Simulation summary

PBEsol run on tetragonal AgKF4 in I4/mcm, no. 140, neutral Ag interstitial, 24-atom supercell, referenced to the pure elements finished: formation energy = 0.51 eV